Simulation summary

F-43m InP with [Te_P] = 1.2×10²¹ cm⁻³ (6.25% of P sites), periodic neutral dopants, pristine r2SCAN+rVV10 cell
functional: r2SCAN
remark: the same calculation in HSE06 missed its lab check
change in the electron optical mass on including SOC (rigid bands of the undoped host filled with as many electrons): 0.0 %

amorphous In-Ga-Zn oxide (In:Ga:Zn = 2:3:1), In atom (neighbours O at 2.09, 2.16 and 2.17 Å; nearest metal Zn at 3.15 Å; 2.15 Å from the defect) with the most spin in its sphere at an O vacancy holding one H (charge 0; as H on metal; the missing O was bonded to 2 Ga and 1 Zn; nearest metals Zn at 2.1 Å, In at 2.1 Å, In at 2.5 Å, Ga at 3.2 Å and Ga at 3.6 Å)
functional: HSE06 on r2SCAN geometries
remark: a learned potential made the glass; this form is never the stable one in HSE06
s-channel spin population in the atom's projector augmented-wave sphere: 0.214 electrons
atomic p spin population (PAW sphere): 0.083 electrons
d spin density integrated over the atom's PAW sphere: -0.001 electrons

isolated neutral Ti–Xe atom pair, lowest-lying state found, measured from the free-atom dissociation limit
functional: scalar-relativistic Hartree-Fock
remark: not checked against measurements
pair potential V(r) at r = 0.25 Å: 11899.3 eV
pair potential V(r) at r = 0.3 Å: 7658.1 eV
pair potential V(r) at r = 0.35 Å: 5181.8 eV
pair potential V(r) at r = 0.4 Å: 3655.0 eV
pair potential V(r) at r = 0.45 Å: 2668.5 eV
pair potential V(r) at r = 0.5 Å: 1974.3 eV

reaction Ru(tmm)* + O* → Ru(CH2C(CH)CH2)* + OH* on Ru(0001), tmm: trimethylenemethane
functional: RPBE//rev-vdW-DF2
activation energy relative to the separately adsorbed reactants: 1.44 eV

single Zn atom on free-standing graphene with a C monovacancy whose 3 edge atoms are substituted by N
functional: RPBE on r2SCAN+rVV10 geometries
remark: the same calculation in r2SCAN+rVV10 missed its lab check
−ΔE_ads at the most stable site, relative to the free atom: 1.00 eV
saddle-point energy for permeation relative to the free atom: 0.61 eV
energy at the most stable site relative to an adatom on the pristine sheet: -1.10 eV
relative energy of the pass-through transition state (zero: adatom on pristine sheet): 0.52 eV

amorphous In-Zn oxide (In:Zn = 2:1), O atom (bonded to 4 In; 3.28 Å from the defect) at interstitial H (charge +1; as a hydroxyl; nearest metals In at 2.6 Å, Zn at 2.6 Å, In at 2.7 Å, In at 3.1 Å and In at 3.2 Å)
functional: r2SCAN
remark: not checked against measurements; a learned potential made the glass; includes a lasting rearrangement of the glass; without the cell's charged background, about 0.2 eV higher per unit of positive charge; with the core hole its sign may differ
O 1s binding energy shift in the initial-state approximation, relative to the O mean in the pristine film: -0.04 eV
O 1s binding energy shift without final-state effects, relative to the same atom in the absence of the defect: -0.17 eV

gaseous Zr(C13H14)(OMe)(Me) (C13H14 has SMILES CC(C)(c1ccc[cH-]1)c1ccc[cH-]1), from the crystal with space group P21/c, 4 formula units per primitive cell
functional: rev-vdW-DF2
dipole moment magnitude: 1.70 D
d_avg(Zr–O): 1.943 angstrom
d_avg(Zr–C): 2.520 angstrom

one Ru atom on free-standing pristine monolayer 1H-MoS2, at 6% biaxial tension
functional: HSE06+rVV10 on r2SCAN+rVV10 geometries
remark: not checked against measurements; may not be converged; a trap on the path costs more to leave; assumes that the spin changes freely
energy barrier for passing through the monolayer from the landing site: 0.11 eV

Al adatom on the Al/Sc-terminated L1_2 Al3Sc(111) surface, surface reconstruction not considered
functional: RPBE + transition-state theory with r2SCAN vibrations
remark: the same calculation in r2SCAN missed its lab check on pure metals' adatoms
log10 of the defect diffusion coefficient in cm²/s at 300 °C: -8.7
log10 of the surface mass-transport diffusivity δD (cm³/s) at 100 °C, stoichiometric crystal: -24.8
log10 of the surface mass-transport diffusivity δD (cm³/s) at 300 °C, stoichiometric crystal: -19.9
log10 of the surface mass-transport diffusivity δD (cm³/s) at 400 °C, stoichiometric crystal: -18.5

amorphous InGaZnO4 of low density (4.75 g/cm³), In atom (bonded to 5 O; 3.57 Å from the defect) at interstitial H (charge -1; as H on metal; nearest metals Ga at 1.7 Å, In at 2.0 Å, In at 2.4 Å, In at 3.2 Å and Ga at 3.4 Å)
functional: LAK on r2SCAN geometries
remark: such values missed their lab check, which had only other elements; a learned potential made the glass; usually not the lowest form at this charge
¹¹⁵In C_Q: 136 MHz

polar orthorhombic (Pca21) HfO2 with Si on 6.25% of the cation sites and uncompensated vacancies on 3.12% of the O sites, stress-free, one quasi-random Hf30Si2O62 cell, uniform polarization reversal with the polar and spacer layers swapping roles
functional: HSE06 on r2SCAN+rVV10 geometries
calculated E_gap (at the transition state): 2.56 eV

GaN (hexagonal, P63mc) with 6.25% Ge occupancy on the Ga site (2.7×10²¹ cm⁻³), periodic dopants in the neutral charge state, lattice vectors of the r2SCAN-relaxed undoped host, spin-orbit effects omitted
functional: HSE06 on r2SCAN geometries
remark: not checked against measurements
E_F − E_CBM of the pure host at equal electron concentration with a homogeneous compensating background charge: 1.992 eV

a-In-Ga-O (cation ratio In:Ga = 1:2), O atom (bonded to 2 In and 1 Ga; to 2 In and 2 Ga without the defect; 2.84 Å from the defect) at an O vacancy holding two H (charge 0; as two H on metals; the missing O was bonded to 1 In and 2 Ga; nearest metals Ga at 1.9 Å, In at 2.4 Å, In at 3.1 Å, Ga at 3.3 Å and Ga at 3.4 Å)
functional: r2SCAN
remark: such values missed their lab check; a learned potential made the glass; includes a lasting rearrangement of the glass
electric quadrupole coupling constant C_Q of the O-17 nucleus: 5.85 MHz
EFG asymmetry parameter η: 0.48

[SeO2(OH)]⁻ dissolved in water, trigonal pyramid, spin singlet
functional: B3LYP-D4/C-PCM with no outer waters
Se–O bond length for the oxo ligand: 1.672 angstrom
r(Se-OH): 1.883 angstrom

gaseous Ti(NH2)2(NMe2)⁺, singlet, cation of: diamido(dimethylamido)titanium
functional: ωB97X-D3(BJ)
shortest centre–ligand Ti–N bond distance: 1.812 angstrom
longest center-to-ligand Ti–N distance: 1.845 angstrom
minimum bond angle θ(N–Ti–N): 118 °
maximum bond angle θ(N-Ti-N): 121 °

a-In–Ga–Zn–O with cation ratio In:Ga:Zn = 3:1:2, In atom (neighbours O at 2.08, 2.09, 2.12, 2.14, 2.26 and 2.27 Å; nearest metal In at 3.13 Å; 2.58 Å from the defect) at interstitial H (charge +1; as a hydroxyl; nearest metals In at 2.4 Å, In at 2.6 Å, In at 2.8 Å, In at 2.9 Å and In at 3.4 Å)
functional: LAK on r2SCAN geometries
remark: such values missed their lab check, which had only other elements; a learned potential made the glass
¹¹⁵In C_Q: 139 MHz
EFG asymmetry parameter η: 0.49